[LAK on r2SCAN geometries] amorphous InGaZnO4 (cooled at 3 K/ps), In atom (bonded to 4 O; to 5 O without the defect; 2.56 Å from the defect) at an O vacancy (charge 0; the missing O was bonded to 1 In, 1 Ga and 2 Zn; nearest metals Ga at 1.7 Å, Zn at 1.7 Å, In at 2.6 Å, Zn at 2.8 Å and Ga at 3.7 Å) (remark: such values missed their lab check, which had only other elements; a learned potential made the glass): ¹¹⁵In NQCC (C_Q) = -262 MHz
[ωB97M-V//r2SCAN+rVV10] α-cristobalite SiO2(101) with 4.9 Q3 silanols (single Si-OH) per nm², reaction O-H* + Zr(NEtMe)4 → O-Zr(NEtMe)3* + HNEtMe (first ligand exchange), surface cell area 1.63 nm² (remark: not checked against measurements): reaction energy for the lowest-energy site found, between separated reactants and separated products = -2.12 eV